Computed values

## Zn3Cs2GeAs4 (No. 21)
r²SCAN+rVV10 results
electrons per atom (filled shells, Ge 4p): 2.5
electrons per atom (filled shells, As 4s): 1.8
band centre from the Fermi level (filled shells, As 4s): -10.37 eV
electrons per atom (filled shells, As 4p): 4.3
band centre from the Fermi level (filled shells, As 4p): -2.43 eV